First-principles data

Task: estimate the DFT (r2SCAN) result for BaTa₂O₆ (P3̄1m).
Answer: hole eff. mass (directional harmonic avg.) 1.110 mₑ, Hill shear modulus 39.69 GPa, E_VRH 104.8 GPa, second-order elastic constant C11 227.4 GPa, second-order elastic constant C12 121.6 GPa and second-order elastic constant C13 51.83 GPa

Task: estimate the DFT (r2SCAN) result for Cd₆S₂Se₃Te (P31m).
Answer: hole eff. mass (directional harmonic avg.) 0.338 mₑ

Task: estimate the HSE06+D3(BJ) result for InGeTe₃ (P3̄1m) (remark: doubtful).
Answer: hole eff. mass (directional harmonic avg.) 0.290 mₑ

Task: estimate the DFT (r2SCAN) result for half-Heusler TiNiGe (F4̄3m).
Answer: hole eff. mass (directional harmonic avg.) 0.799 mₑ

Task: estimate the DFT (r2SCAN) result for RbCdSbBr2Cl4 (C2) (remark: doubtful).
Answer: hole eff. mass (directional harmonic avg.) 4.163 mₑ

Task: estimate the r2SCAN+D3(BJ) result for Y₂ScInN₄ (Pmm2).
Answer: hole eff. mass (directional harmonic avg.) 0.396 mₑ

Q: What does DFT (PBEsol) give for Mg2Cd2S3Te (R3m)?
A: The hole eff. mass (directional harmonic avg.) is 0.403 mₑ, the Hill shear modulus is 15.62 GPa, the E_VRH is 42.58 GPa, the second-order elastic constant C11 is 79.30 GPa and the second-order elastic constant C12 is 40.62 GPa.

Task: estimate the DFT (PBEsol) result for BaSrZr₂O₆ (I4̄2m) (remark: doubtful).
Answer: hole eff. mass (directional harmonic avg.) 2.833 mₑ